{"formula": "amorphous InGaZnO4 (cooled at 270 K/ps)", "case": "Zn atom (bonded to 4 O; 3.28 Å from the defect) at an O vacancy (charge +2; the missing O was bonded to 1 In, 1 Ga and 1 Zn; nearest metals In at 2.6 Å, Zn at 2.7 Å, Zn at 2.8 Å, Ga at 2.9 Å and In at 3.1 Å)", "xc": "HSE06 on r2SCAN geometries", "remark": "such values missed their lab check; a learned potential made the glass; includes a lasting rearrangement of the glass", "zinc-67 quadrupolar coupling C_Q [MHz]": 33.7}
{"formula": "atomic S on the Ir(111) surface", "case": "1.7 S atoms/nm², most stable site", "xc": "BEEF-vdW on rescaled rev-vdW-DF2 geometries", "remark": "the same calculation in rev-vdW-DF2 missed its lab check on pure metals", "energy of adsorption per S atom from H₂S gas with release of H₂ gas (negative for an exothermic process) [eV]": -2.12}